Crystal, Symmetry, Case, Functional, Result
HfNbPd, P4/nmm, "(100) surface, 5.1 Å film", LDA, work function Φ 3.6 eV
Ru3Ti2Sb2, #160, -, HSE06, computed minimum direct band gap 1.418 eV